Simulation summary

ScTe5 (Cm)
functional: r²SCAN+rVV10
remark: metallic, and in good metals electrons carry most of the heat
K/G: 1.72
longitudinal speed of sound: 2.96 km s⁻¹
shear wave velocity: 1.69 km s⁻¹
average speed of sound: 1.88 km s⁻¹
Debye temperature: 180 K
minimum phonon thermal conductivity: 0.36 W/mK

monoclinic BaBi2Sb (C2/m)
functional: r²SCAN+rVV10
Fermi-level density of states g(E_F) in the presence of SOC: 0.44 per eV per atom

YNi5Si3 (Pnma)
functional: DFT-r2SCAN
shear modulus of elasticity: 75.5 GPa
modulus of elasticity: 198 GPa
Poisson's ratio ν: 0.31
ρ_calc: 6.73 g cm⁻³
hydrostatic bulk modulus: 178 GPa
universal elastic anisotropy index: 0.48

triclinic TlHgMn2Cl8 (P-1)
functional: r²SCAN+U+rVV10
E_hull: 120 meV per atom
ρ_calc: 4.37 g cm⁻³
DFT+SOC formation energy: -1.117 eV/atom